Simulation summary

When thermal ALD of Ru on Ru(0001) from Ru(cod)(CO)3, then O3 (doses: 10 Pa for 2 s then 100 Pa for 10 s, with 5 s purges, cod: 1,5-cyclooctadiene) is calculated with a mean-field microkinetic model on rev-vdW-DF2 (worse than guessing on published processes) (remark: this model missed its lab check; the model has no sink for the precursor's carbon, so any that stays limits growth; self-limited growth), the net growth per cycle (GPC) of Ru at 400 °C is 2.4 atoms/nm².